Calculated properties

At the r²SCAN+rVV10 level, CoSi$_2$(111) grown on YScO$_3$(110) shows a shortest film–substrate distance of 1.71 angstrom and an interfacial dipole energy of 3.50 eV.

According to r²SCAN+rVV10, MnIr(110) grown on LuNbO$_4$(010) has a shortest film–substrate distance of 1.93 angstrom and an interfacial dipole energy of 0.541 eV.